Calculated properties

formula	case	method	remark	isotropic ²⁷Al hyperfine coupling a [MHz]	axial ²⁷Al hyperfine coupling b (A∥ = a + 2b) [MHz]
wurtzite AlN	oxygen-zirconium pair (ON–ZrAl), charge 0, spin 1, about Cs symmetry, nucleus: Al with 4 N at 1.87 to 1.91 Å, 2.9 Å from the atom with the most spin, mean of 2 alike	PBEsol on HSE06 geometries	the ground state is unsure; the isotropic part lacks core polarization	10.6	0.77
sapphire (Al₂O₃)	carbon-lanthanum pair (CAl–LaAl), charge +2, spin 1/2, about C1 symmetry, nucleus: Al with 6 O at 1.84 to 1.97 Å, 3.75 Å from the atom with the most spin	HSE06	the isotropic part lacks core polarization	12.8	4.81